First-principles data

When Ni2(SeO3)(SeO4) in Cm, monoclinic is calculated with r²SCAN+U+rVV10, the CBM effective mass is 4.50 m_0.